a Si vacancy near the interface of SiO2 on Si(001) under 1.5% biaxial tension (7.6 Å into the Si from interface 1, Si coordination 4) was studied in HSE06 (remark: one site in one model; this method missed its lab check), where its thermodynamic transition level ε(0/-1) relative to the valence band maximum of amorphous SiO$_2$ equals 4.05 eV and its conduction band minimum of amorphous SiO$_2$ minus the (0/-1) charge transition level equals 3.42 eV.
Within ωB97M-V//ωB97X-D3(BJ), gaseous BMe(NHMe) (name: methyl(methylamido)boron) (remark: not checked against measurements) is found to have an adiabatic electron affinity of 0.08 eV.
monoclinic P21/c HfO$_2$ with 3.12% cation-site Sr doping and 1.56% of O sites vacant for charge compensation (-2% biaxial strain relative to the polar phase's (111) plane, lowest-energy orientation for this phase, one Hf$_{31}$SrO$_{63}$ SQS cell) was studied in LDA (remark: not checked against measurements; the monoclinic phase is strongly distorted), where its direction-averaged clamped-strain static permittivity equals 22.6, its static out-of-plane κ at fixed strain, long axis ≈55° and twofold axis ≈55° from the film normal, normal within its acute angle equals 23.0, its mean electronic dielectric constant equals 4.94, its lowest eigenvalue of the clamped static dielectric tensor equals 17.0, its middle eigenvalue of the static dielectric tensor at fixed strain equals 22.0 and its largest principal static dielectric constant at fixed strain equals 28.7.
Within PW6B95-D3(BJ)//ωB97X-D3(BJ), the metathesis reaction Rh(CH$_2$CHCH$_2$)$_3$ + SiCl$_4$ → Rh(CH$_2$CHCH$_2$)$_2$Cl + SiCl$_3$CH$_2$CHCH$_2$ in the gas phase (remark: not checked against measurements) is found to have a heat of reaction ΔH at 298 K of 24.9 kJ/mol.
Within scalar-relativistic r2SCAN, a single gas-phase pair of neutral K and Os atoms (state: lowest found, energy reference: free atoms) (remark: not checked against measurements) is found to have a potential energy of interaction with the atoms 0.7 Å apart of 628.1 eV, a potential energy of interaction with the atoms 0.8 Å apart of 373.6 eV and a potential energy of interaction with the atoms 0.9 Å apart of 226.4 eV.
A Ga atom (neighbours O at 1.82, 1.84 and 1.92 Å; nearest metal Zn at 2.62 Å; 2.21 Å from the defect) with the most spin in its sphere at an O vacancy holding one H (charge 0; as H on metal; the missing O was bonded to 2 Ga and 2 Zn; nearest metals Zn at 1.4 Å, Ga at 1.9 Å, Ga at 2.3 Å, Zn at 2.6 Å and Zn at 3.0 Å) in a-InGaZnO (In:Ga:Zn = 1:1:4) was studied in LAK on r2SCAN geometries (remark: not checked against measurements; a learned potential made the glass; the isotropic part lacks core polarization; this form is never the stable one in HSE06), where its Fermi contact term of the ⁶⁹Ga nucleus equals 1222 MHz, its ⁶⁹Ga hyperfine tensor principal component with the smallest absolute value equals 1157 MHz, its principal ⁶⁹Ga HFCC (middle in magnitude) equals 1161 MHz and its largest-magnitude ⁶⁹Ga A-tensor principal component equals 1350 MHz.
A C–Ca defect pair ($\mathrm{C_{Al}}$–$\mathrm{Ca_{Al}}$) in α-alumina (No. 167) (charge 0, C1 symmetry, atom: the defect's C, with 3 O as neighbours) was studied in r2SCAN, where its highest single-atom vibrational wavenumber with all other atoms frozen equals 1371 cm⁻¹, its second-highest vibrational wavenumber from the single-atom partial Hessian (all other atoms frozen) equals 1181 cm⁻¹ and its Einstein-oscillator wavenumber ν̃_E for one atom vibrating along its axis of smallest force constant in an otherwise rigid lattice equals 704 cm⁻¹.
Al(CH₃)₃* + RuF₅* -> Al(CH₃)₃F* + RuF₄* on Al-terminated RuAl (100) was studied in harmonic transition-state theory on r2SCAN+rVV10//rev-vdW-DF2 (remark: the same calculation in rev-vdW-DF2 missed its lab check on barriers; DFT didn't follow the whole path), where its log10 of the reverse rate constant in s⁻¹ at 300 °C, per site at unit coverages equals -6.5.
Within HSE06 on r2SCAN+rVV10 geometries, monoclinic (P21/c) Hf0.5Zr0.5O2 with Ti on 9.38% of the cation sites (stress-free, one quasi-random Zr15Hf14Ti3O64 cell) (remark: not checked against measurements) is found to have a calculated band gap (counting any defect levels) of 4.63 eV.
Within r2SCAN+rVV10, the reaction [C7H5O]* + Hf(NMe2)4 → NMe2* + [C7H5O]Hf(NMe2)3* (Hf(NMe2)4 = tetrakis(dimethylamido)hafnium) at a full inhibitor layer of benzaldehyde (bound by benzaldehyde → C7H5O* + ½ H2; 2.0 per nm²) on clean tungsten (110) surface (1.48 nm² of surface per supercell) (remark: not checked against measurements) is found to have a ΔE, separated reactants → adsorbed products of -1.16 eV.
Within PBEsol ΔSCF on r2SCAN+rVV10 geometries, an O atom (in C5MoO5; bonded to C; O-C 1.16 Å; one of 3 alike) of the adsorbed product of the step Mo(CO)6 → Mo(CO)5* + CO* on adsorbate-free Pt(111) (surface coverage 0.94 nm⁻²) (remark: not checked against measurements; the program warned about the relaxation's electronic state; the product may have lower forms) is found to have a core-level shift (CLS) of O 1s, after addition of the surface's pre-adsorption work function, with respect to O bound to C in the free hexacarbonylmolybdenum(0) molecule of -2.91 eV.
Within PBEsol on r2SCAN geometries, interstitial Al ($\mathrm{Al_{i}}$) diffusion in Nb$_4$N$_3$ (No. 139) (remark: not checked against measurements) is found to have an activation energy for migration within the (001) plane of 3.21 eV, an upper-bound activation energy for migration in three dimensions of 4.53 eV and a dissolution energy of Al at the rate-limiting saddle point (reference: bulk aluminum) of 7.98 eV.
Within HSE06 (relaxed in HSE06) + transition-state theory with r2SCAN prefactors, low-density a-InGaZnO$_4$ (5.24 g/cm³) with interstitial H (structure 8, 168 atoms per cell) (remark: a learned potential made the glass; the activation energy is too high, to judge by measurements) is found to have a log10 of the defect diffusivity in cm²/s, charge +1, 100 °C of -22.6, a log10 of the defect diffusivity in cm²/s, charge +1, 200 °C of -18.2, a log10 of the defect diffusivity in cm²/s, charge +1, 300 °C of -15.4 and a log10 of the defect diffusivity in cm²/s, charge +1, 400 °C of -13.4.
Within r2SCAN+rVV10, t-ZrO$_2$:Mg (P42/nmc) with 3.12% Mg on the cation sublattice and 1.56% charge-compensating V_O on the O sublattice (+3% biaxial strain relative to the polar phase's (111) plane, lowest-energy orientation for this phase, one Zr$_{31}$MgO$_{63}$ SQS cell) (remark: the tetragonal cell is distorted, and is tetragonal only on average) is found to have a unit-cell volume per cation site of 34.48 Å3 and a σ$_{in}$-plane, mean (+ tensile, − compressive) of 4.1 GPa.
solution-phase Si–Br scission by H$_3$PO$_4$ (halogen-etched silicon model cluster Si(SiH$_3$)$_3$–Br, water as solvent) (3 additional explicit H₂O, etchant at 1 mol L⁻¹, associative reaction path) was studied in ωB97M-V/SMD//B3LYP-D4 (remark: this method missed its lab check; the change with temperature is unreliable; rough, as its top isn't a saddle), where its ΔG‡ at 80 °C (maximum rise in G from the reactants or any prior minimum) equals 60.2 kJ/mol, its per-bond log10 TST rate (rate in s⁻¹) for 1 M etchant at T = 80 °C equals 4.0, its ΔG‡ at 160 °C (maximum rise in G from the reactants or any prior minimum) equals 75.7 kJ/mol and its per-bond log10 TST rate (rate in s⁻¹) for 1 M etchant at T = 160 °C equals 3.8.
Within rev-vdW-DF2, cyclo[CH(SiCl$_2$)CHCHCHCH] adsorbate on the Si-terminated (10-12) surface of NbSi$_2$ (remark: this method missed its lab check) is found to have a formation energy referenced to gas-phase HCl, SiH$_4$, CH$_4$ and H$_2$ of 2.55 eV.
the gas-phase reaction MoO2(NMe2)2 → MoO2(NMe2) + NMe2 was studied in PBE0-D3(BJ), where its length of the Mo-N bond to the dissociating ligand before dissociation equals 1.933 Å, its total Wiberg-Mayer bond index to the leaving ligand equals 0.91, its relaxed force constant of the breaking bond equals 378 N/m, its Q$_{Bader}$(L), L = leaving ligand, reactant geometry equals -0.38 e and its electronic dissociation energy to unrelaxed fragments equals 353 kJ/mol.
Within PBEsol (partly with r2SCAN force constants) + T-matrix and Boltzmann transport, a H substitutional on N ($\mathrm{H_{N}}$) in 2H-aluminum nitride (1×10²⁰ defects per cm³, -1 charge state, spin 1/2, H relaxed to an interstitial-like position next to its vacated site, excluding scattering by free carriers, orientationally averaged) (remark: the same calculation in r2SCAN missed its lab check on dopants that give free carriers; the defect's scattering is probably a little low; leaves out scattering by the defect's spin or reorientation; the change in the bonds probably reaches beyond the atoms calculated; from a small supercell, whose images affect the defect strongly) is found to have a κ$_L$ (300 K, boundary MFP 20 nm) of 25.2 W m-1 K-1, a κ$_L$ (300 K, boundary MFP 100 nm) of 46.6 W m-1 K-1 and a κ$_L$ (300 K, boundary MFP 1000 nm) of 68.1 W m-1 K-1.
Within r2SCAN, a Ga atom (bonded to 4 O; 3.93 Å from the defect) at interstitial H (charge -1; as a hydroxyl; nearest metals Ga at 2.6 Å, Ga at 2.6 Å, Ga at 2.7 Å, Ga at 2.8 Å and Ga at 2.8 Å) in amorphous InGaO_x (In/Ga = 1/5) (remark: such values missed their lab check; a learned potential made the glass; metals trap two of the electrons, and in HSE06 such forms are almost never as stable as charge +1; includes a lasting rearrangement of the glass) is found to have a ⁷¹Ga C_Q of -15.3 MHz and an EFG asymmetry parameter η of 0.69.
the reaction CH3NCH2* → CH3NCH* + H* on Si-terminated IrSi(011) (axes b < a < c) was studied in optB88-vdW//rev-vdW-DF2 (remark: not checked against measurements), where its reaction energy with each species adsorbed separately equals -0.22 eV.
Within r2SCAN (VASP), Pt_Au at the (111) intrinsic stacking fault in gold (No. 225) (bulk site taken as the zero of energy) (remark: not checked against measurements) is found to have a relative energy of the site with local hexagonal stacking at a distance of 1.2 Å from the middle of the fault of 0.059 eV, an E$_{site}$ at d = 3.6 Å from the fault center (cubic layer) of 0.025 eV, an E$_{site}$ at d = 6.0 Å from the fault center (cubic layer) of 0.005 eV and an E$_{site}$ at d = 10.7 Å from the fault center (cubic layer) of 0.000 eV.
Within r2SCAN + SOC, LuAuAl (No. 189) (geometry optimized at the r²SCAN level) is found to have a ballistic conductance per unit area across the (0001) plane of 0.525 ×10¹⁵ S/m², a ballistic conductance per unit area across the (10-10) plane of 0.310 ×10¹⁵ S/m², a ballistic conductance per unit area across the (11-20) plane of 0.312 ×10¹⁵ S/m² and a ballistic conductance per unit area across the (10-11) plane of 0.499 ×10¹⁵ S/m².
monoclinic P21/c HfO$_2$ with 6.25% cation-site Sc doping and 1.56% of O sites vacant for charge compensation (+2% biaxial strain relative to the polar phase's (001) plane, lowest-energy orientation for this phase, one Hf$_{30}$Sc$_2$O$_{63}$ SQS cell) was studied in PBEsol (remark: not checked against measurements), where its short lattice constant of the pseudocubic cell equals 5.118 Å, its second-longest pseudocubic lattice parameter equals 5.118 Å and its long-axis lattice parameter of the pseudocubic cell equals 5.326 Å.
Within HSE06-D3//r2SCAN+rVV10, Sb(SiMe3)3 adsorbed on α-cristobalite SiO2(101) with 4.9 single silanols per nm² (associative (non-dissociative) adsorption at 0.61 nm⁻²) (remark: the same calculation in r2SCAN+rVV10 missed its lab check) is found to have an adsorption energy, defined as E(adsorbate/surface) − E(surface) − E(free adsorbate) of -1.12 eV.